Simulation summary

Crystal, Space group, System, Theory, Remark, Result
strontium manganese oxide (Sr3Mn2O7), I4/mmm, -, r²SCAN+U, -, calculated band gap 1.1 eV
Pr3CBr5, P-1, "neutral Pr vacancy, site 2i at 0.11 0.54 0.26, Pr-rich", r²SCAN+rVV10, -, unrelaxed formation energy 2.92 eV
SrCuPS4 (112) surface, I-4, "top layer S, then SrCuP, from the bulk band edges", HSE, -, ionization potential 6.2 eV
aluminum orthovanadate, P-1, "Al-on-vanadium antisite, on the 2i (0.2, 0.1, 0.84) site", r²SCAN with HSE06 band edges, further charges may be stable, transition level above valence band (+1/-1) 1.40 eV; transition level below conduction band (+1/-1) 3.31 eV; transition level above valence band (-1/-2) 2.55 eV; transition level below conduction band (-1/-2) 2.16 eV
Zr0.242Sn0.758Se2, P-3m1, random solid solution, r²SCAN+rVV10, -, mixing energy 34.8 meV/atom; interaction parameter 0.569 eV per shared site; density 5.66 g/cm³; volume above Vegard's law 0.9 %
lithium hexachloroniobate, R-3, small electron polaron, r²SCAN+rVV10, "The perfect crystal gains by a distortion that a defect or a carrier set off in another calculation, so it is probably unstable at 0 K, and these numbers are for the undistorted form", trapping energy 0.26 eV; level below conduction band 0.78 eV; distortion energy 0.52 eV
aluminium nitride, Fm-3m, vacant N site, r²SCAN with HSE06 band edges, -, unpaired electrons (charge +3) 0.00; unpaired electrons (charge +2) 1; unpaired electrons (charge +1) 0.00; unpaired electrons (charge 0) 1; unpaired electrons (charge -2) 1; unpaired electrons (charge -3) 0.00
DyAsTe (101) surface, Pnma, "top layer DyTe, then Te, from the bulk band edges", r²SCAN, 4f levels left out, ionization potential 4.2 eV
Mg2SiO4, P-3m1, Mg on Si's site, r²SCAN with HSE06 band edges, further charges may be stable, unpaired electrons (charge 0) 2; unpaired electrons (charge -1) 1; unpaired electrons (charge -2) 0.00
Hg5TeSe4, P3m1, -, r²SCAN+rVV10, -, calculated band gap with spin-orbit coupling 0.00 eV
magnesium nickel boride (MgNi3B2), P6422, "neutral vacant B site, B-rich growth conditions", r²SCAN, -, formation energy 1.7 eV
CaF2, Fm-3m, V on Ca's site, HSE, -, zero phonon line (hole capture at charge 0) 5.46 eV; relaxation energy (hole capture at charge 0) 2.12 eV; mean phonon energy (hole capture at charge 0) 45 meV; lower bound on the Huang Rhys factor (hole capture at charge 0) 47.4; classical barrier to nonradiative capture (hole capture at charge 0) 1.32 eV; emission peak if radiative (hole capture at charge 0) 3.34 eV